| formula | space group | system | method | remark | result |
|---|---|---|---|---|---|
| wolfram | Im-3m, #229 | He interstitial migration, at 1 bar He, assuming a dilute solution and no compound formation | RPBE + harmonic transition-state theory on rescaled r2SCAN geometries and vibrations | not checked against measurements; rough, as the barrier is comparable to kT | log10 P (permeability in atoms/m/s, T = 100 °C) -73.1; log10 P (permeability in atoms/m/s, T = 400 °C) -33.3; log10 P (permeability in atoms/m/s, T = 800 °C) -14.8 |
| indium gallium zinc oxide | P2/m, #10 | F_{i}, Ga and Zn ordered in rows, charge +2, spin 3/2, about Cs symmetry, nucleus: In with 6 O at 2.14 to 2.25 Å, 6.61 Å from the atom with the most spin, mean of 2 alike | PBEsol on HSE06 geometries | - | ∫(ρ↑ − ρ↓) dV over the atom's Voronoi cell 0.000 electrons |
| surface reaction Ti(NH3)Cl_ads → Ti(NH3)_ads + Cl_ads on TiN(100), N/Ti termination | - | - | harmonic transition-state theory on r2SCAN+rVV10//rev-vdW-DF2 | the same calculation in rev-vdW-DF2 missed its lab check on barriers | lg(k_fwd/s⁻¹) at 200 °C -0.5; lg(k_fwd/s⁻¹) at 300 °C 2.0; lg(k_fwd/s⁻¹) at 400 °C 3.8 |
| zirconium disilicide | Cmcm, #63 | V_{Si} | r2SCAN + transition-state theory with r2SCAN vibrations | this method missed its lab check on diffusion in compounds | log10 of the defect diffusion coefficient along the b axis in cm²/s at 300 °C -15.1 |
| amorphous Si3N4 with 4.3 NH2 and 4.3 NH per nm² | - | reaction Mo(CO)6 → Mo(CO)5* + CO at a full inhibitor layer of CF3COOH (bound by CF3COOH + NH2* → C2O2F3* + NH3; 3.4 per nm²), less one molecule per cell,, 1.16 nm² cell, gas at 10 Pa | transition-state theory on r2SCAN+rVV10 | not checked against measurements; its edge-sharing tetrahedra may be unusually reactive; one patch of a glass that a learned potential made; the slab has a lower form; with estimated vibrations | log10 of the net rate per site in s⁻¹ at 150 °C, ignoring competing reactions -10.6; log10 of the net rate per site in s⁻¹ at 250 °C, ignoring competing reactions -8.8; log10 of the net rate per site in s⁻¹ at 350 °C, ignoring competing reactions -7.5 |
| R3m InGaZnO4 with 25% of the Ga atoms replaced by Nb (3.1×10²¹ cm⁻³) | - | layered Ga/Zn ordering, periodically repeated neutral impurities of C_s symmetry, r2SCAN lattice of the pure host crystal, spin-orbit coupling not included | HSE06 on r2SCAN geometries | this method missed its lab check; another form is close in energy, and other methods may prefer it | m_opt,∥c (undoped host, RBA, matched electron concentration) 1.05 m_0; optical effective mass normal to c of the undoped host at the same electron density in the rigid-band approximation 0.532 m_0 |
| HF on clean monoclinic HfO2(-111) | - | coverage 0.76 per nm², reacted: split into F (on Hf) and H (on O), 1 F-H bond opened | rev-vdW-DF2//r2SCAN+rVV10 | not checked against measurements | reactive adsorption energy relative to the gas-phase molecule (negative = exothermic) -1.96 eV |
| clean AlN(10-10) with adsorbed H2O | - | coverage 1.08 per nm², reacted: split into OH (on Al) and H (on N), 1 O-H bond opened | RPBE-D3//r2SCAN+rVV10 | not checked against measurements | reactive adsorption energy relative to the gas-phase molecule (negative = exothermic) -2.86 eV |
| the reaction Al(C2H5)2Cl* → Al(C2H5)Cl* + C2H5* on Al-terminated γ-TiAl(110) | - | - | optB88-vdW//rev-vdW-DF2 | this method puts whole depositions too far uphill | reaction energy at infinite separation of the adsorbed species -0.04 eV |
| heavily arsenic-doped 3C-SiC (F-43m) with 1.56% silicon-site substitution (7.6×10²⁰ cm⁻³) | - | regularly spaced neutral dopants, constrained to the pristine r2SCAN cell, no SO coupling | LAK on r2SCAN geometries | not checked against measurements | VBM energy of the doped crystal relative to the pristine VBM, after alignment at the host cores -0.024 eV; unfolded spectral weight of the valence band maximum 99 %; As-projected weight of the valence-band edge 0.2 %; conduction-band shift ΔE_c relative to the undoped crystal, aligned at the host cores -0.053 eV; conduction-band-edge spectral weight after doping 100 %; As character of the CBM 2.2 % |
| diamond cubic Si | Fd-3m | Ge on Si's site next to Sb on Si's site, charge +1, atom: Sb with 3 Si at 2.55 Å and 1 Ge at 2.60 Å, part of the defect | r2SCAN ΔSCF | such values missed their lab check, which had only other elements; one k-point can split like atoms by about 0.3 eV | Sb 3d binding energy minus that of antimony substituting for silicon in charge state +1 -0.04 eV; initial-state term of ΔE_B(Sb 3d) (reference: Sb on the Si site, defect charge +1) -0.02 eV; final-state screening term in ΔE_B(Sb 3d) relative to Sb_Si(q = +1) -0.02 eV |
| (101)-oriented alpha-cristobalite SiO2 with 4.9 Q3 Si-OH surface sites per nm² | - | band of the O-H stretch of weakly hydrogen-bonded OH bonded to Si (one mode per cell) at the reacting site before the step O-H* + SiH3(NiPr2) → O-SiH3* + HNiPr2, cell area 1.6 nm² | rev-vdW-DF2 | not checked against measurements | surface-normal component of the infrared intensity per cell 17 km/mol |